Computed values

Task: estimate the GGA-PBEsol result for Au replacing Ni (Au_Ni) in Ni₂Pt₇ in P3̄1m, No. 162 (1 out of 6).
Answer: density of electronic states g(E) within roughly 0.4 eV on either side of the Fermi level 1.457 states/eV per atom, spin polarisation of the electronic states near the Fermi level -24.82 %, total spin moment m_s of the cell 7.404 μB and maximum site-projected spin moment 0.849 μB

Task: estimate the GGA-PBEsol result for a neutral Pd vacancy defect (Vac_Pd) (site 2 of 2) in Sn₂Cu₃Pd₃ in Pmm2, No. 25 (periodic cell with 32 atoms).
Answer: density of electronic states g(E) within roughly 0.4 eV on either side of the Fermi level 0.369 states/eV per atom

Q: What does r2SCAN+SOC give for Al substituting for Ge in Ni5CuGe2 in Pbam (1 in 8)?
A: The density of electronic states g(E) within roughly 0.4 eV on either side of the Fermi level is 0.460 states/eV per atom.

Q: What does HSE06 hybrid DFT give for Ga replacing Ti (Ga_Ti) in L12 Rh₃Ti (1 out of 8)?
A: The density of electronic states g(E) within roughly 0.4 eV on either side of the Fermi level is 0.571 states/eV per atom.

Q: What does r2SCAN meta-GGA give for a neutral Bi vacancy in Ca2BiAs in P4/mmm (32-atom cell)?
A: The density of electronic states g(E) within roughly 0.4 eV on either side of the Fermi level is 0.414 states/eV per atom.

Q: What does rMS-RPBEl give for F substituting for N (next to 3 Mo and 2 Zr) in ZrMoN2 in P-6m2 (1 in 16)?
A: The density of electronic states g(E) within roughly 0.4 eV on either side of the Fermi level is 0.407 states/eV per atom.

Task: estimate the GGA-PBEsol result for CeN in Fm-3m (remark: doubtful).
Answer: density of electronic states g(E) within roughly 0.4 eV on either side of the Fermi level 1.617 states/eV per atom

Task: estimate the N12 result for AgAu₂ in I4₁/amd, No. 141.
Answer: density of electronic states g(E) within roughly 0.4 eV on either side of the Fermi level 0.300 states/eV per atom

Task: estimate the r2SCAN+rVV10 result for Mn replacing Ta (Mn_Ta) in tantalum disilicide (TaSi₂) in P3₁12, No. 151 (1 out of 9).
Answer: density of electronic states g(E) within roughly 0.4 eV on either side of the Fermi level 0.286 states/eV per atom

Q: What does HSE06 hybrid DFT give for I replacing Te (I_Te) (site 1 of 3) in V₂Mo₂S₅Te₃ in P3m1, No. 156 (1 out of 9)?
A: The density of electronic states g(E) within roughly 0.4 eV on either side of the Fermi level is 0.174 states/eV per atom, the spin polarisation of the electronic states near the Fermi level is 34.80 %, the total spin moment m_s of the cell is 6.733 μB and the maximum site-projected spin moment is 1.347 μB.

Q: What does GGA-PBEsol give for NbTiSi₄ in F222, No. 22?
A: The density of electronic states g(E) within roughly 0.4 eV on either side of the Fermi level is 0.286 states/eV per atom.

Q: What does r2SCAN meta-GGA give for Ti₈N₄O in P4̄m2, No. 115?
A: The density of electronic states g(E) within roughly 0.4 eV on either side of the Fermi level is 0.585 states/eV per atom.

Task: estimate the r2SCAN meta-GGA result for ZrSc₃O in Cm, No. 8.
Answer: density of electronic states g(E) within roughly 0.4 eV on either side of the Fermi level 1.026 states/eV per atom, Hill-averaged shear modulus G_H 45.81 GPa, VRH Young's modulus 117.1 GPa, VRH Poisson's ratio 0.279, longitudinal wave velocity of the polycrystalline aggregate 5.967 km s⁻¹ and transverse wave speed c_T in a polycrystalline solid 3.306 km s⁻¹

Q: What does r2SCAN+SOC give for a neutral Zr vacancy defect (Vac_Zr) (site 2 of 4) in Zr₂B in R3m, No. 160 (periodic cell with 24 atoms)?
A: The density of electronic states g(E) within roughly 0.4 eV on either side of the Fermi level is 0.777 states/eV per atom.

Task: estimate the r2SCAN meta-GGA result for Mo₆CaS₈ in R3̄, No. 148.
Answer: density of electronic states g(E) within roughly 0.4 eV on either side of the Fermi level 0.515 states/eV per atom

Task: estimate the HSE06 hybrid DFT result for Pb replacing Si (Pb_Si) in monoclinic Pt₃Si (1 out of 8).
Answer: density of electronic states g(E) within roughly 0.4 eV on either side of the Fermi level 0.215 states/eV per atom

Task: estimate the HSE06 hybrid DFT result for Ba₅Ge₂Bi in Fmmm, No. 69.
Answer: density of electronic states g(E) within roughly 0.4 eV on either side of the Fermi level 0.353 states/eV per atom

Q: What does rev-vdW-DF2 give for P substituting for Se in 2H-NbSe2 in P63/mmc (1 in 16) (remark: doubtful: the cells may differ in a second way, such as a distortion that only some of them made, so their differences needn't come from the stated change)?
A: The density of electronic states g(E) within roughly 0.4 eV on either side of the Fermi level is 0.611 states/eV per atom.

Q: What does GGA-PBEsol give for a neutral Ti vacancy defect (Vac_Ti) (3-fold site) in MoTi₂C₂Si in P6̄m2, No. 187 (periodic cell with 48 atoms)?
A: The density of electronic states g(E) within roughly 0.4 eV on either side of the Fermi level is 0.419 states/eV per atom.

Q: What does optPBE-vdW give for Ti substituting for Nb in Nb6FeSn in Pm-3 (1 in 24)?
A: The density of electronic states g(E) within roughly 0.4 eV on either side of the Fermi level is 1.031 states/eV per atom, the spin polarisation of the electronic states near the Fermi level is 12.16 %, the total spin moment m_s of the cell is 1.509 μB and the maximum site-projected spin moment is 0.987 μB.

Task: estimate the HISS result for BiHf₉Si₅ in C2/m, No. 12 (distant dopant pair).
Answer: density of electronic states g(E) within roughly 0.4 eV on either side of the Fermi level 0.416 states/eV per atom

Task: estimate the HSE06 hybrid DFT result for Pt substituting for In in PdIn in Pm-3m (1 in 16).
Answer: density of electronic states g(E) within roughly 0.4 eV on either side of the Fermi level 0.289 states/eV per atom

Task: estimate the GGA-PBEsol result for Pb replacing Ag (Pb_Ag) in InAg₂Au in I4/mmm, No. 139 (1 out of 18).
Answer: density of electronic states g(E) within roughly 0.4 eV on either side of the Fermi level 0.279 states/eV per atom

Task: estimate the r2SCAN+rVV10 result for a neutral native B interstitial (Bᵢ) in VB₃ in R3̄m, No. 166 (periodic cell with 32 atoms).
Answer: density of electronic states g(E) within roughly 0.4 eV on either side of the Fermi level 0.214 states/eV per atom

Task: estimate the r2SCAN meta-GGA result for Ru2CuAl3 in P4/mmm (remark: doubtful: the average over energy may be far from the value at the Fermi level itself, and can even change the other way).
Answer: density of electronic states g(E) within roughly 0.4 eV on either side of the Fermi level 0.355 states/eV per atom

Task: estimate the r2SCAN+D3(BJ)+SOC result for Cl replacing S (Cl_S) (site 3 of 4) in PtSTe in Pm, No. 6 (1 out of 16).
Answer: density of electronic states g(E) within roughly 0.4 eV on either side of the Fermi level 0.319 states/eV per atom

Q: What does GGA-PBEsol give for Ga replacing B (Ga_B) (3-fold site) in Ru₂B₃ in P6₃/mmc, No. 194 (2.38% Ga doping)?
A: The density of electronic states g(E) within roughly 0.4 eV on either side of the Fermi level is 0.209 states/eV per atom.

Q: What does r2SCAN+rVV10 give for a neutral S vacancy defect (Vac_S) (site 4 of 10) in Mo₂Ti₂NbS₁₀ in Cm, No. 8 (periodic cell with 30 atoms)?
A: The density of electronic states g(E) within roughly 0.4 eV on either side of the Fermi level is 0.407 states/eV per atom.

Q: What does HISS give for P replacing B (P_B) in AlB2-type chromium diboride (6.25% P doping)?
A: The density of electronic states g(E) within roughly 0.4 eV on either side of the Fermi level is 0.167 states/eV per atom, the spin polarisation of the electronic states near the Fermi level is 14.36 %, the total spin moment m_s of the cell is 20.74 μB and the maximum site-projected spin moment is 2.738 μB.

Task: estimate the WC result for a two-dimensional structure of MoNbTiS₆ (remark: doubtful: the average over energy may be far from the value at the Fermi level itself, and can even change the other way).
Answer: density of electronic states g(E) within roughly 0.4 eV on either side of the Fermi level 0.637 states/eV per atom

Q: What does r2SCAN+D3(BJ)-ATM give for Ge substituting for Pd in δ-Pd2Al3 in P-3m1 (3.57% Ge)?
A: The density of electronic states g(E) within roughly 0.4 eV on either side of the Fermi level is 0.202 states/eV per atom.

Q: What does BEEF-vdW give for Bi replacing Sn (Bi_Sn) in Sn₂Zn₃CuPt in P6₃/mmc, No. 194 (1 out of 12)?
A: The density of electronic states g(E) within roughly 0.4 eV on either side of the Fermi level is 0.282 states/eV per atom.